- HfO$_2$(001) (monoclinic, hydroxylated, bridging OH at 7.6 nm⁻²), Hf atom (in C3H8HfN; bonded to N, and to 4 O of the surface) of the adsorbed product of the step O-H* + (O)2Hf(NEtMe)2* → (O)3Hf(NEtMe)* + HNEtMe (earlier: Hf(NEtMe)4 binds at O-H and loses NEtMe as HNEtMe, then the grafted group loses NEtMe as HNEtMe to another O-H), areal coverage of 0.95 per square nanometer: r²SCAN ΔSCF on r²SCAN+rVV10 geometries (remark: its lab check passed, but had no case like this; the product may have lower forms; less sure for a transition metal in a compound) ΔBE(Hf 4f7/2) vs. the substrate peak -0.41 eV, initial-state part of BE(Hf 4f7/2) − BE(substrate Hf 4f7/2) -0.62 eV, Hf 4f7/2 core-level shift from the substrate line (final-state part only) 0.21 eV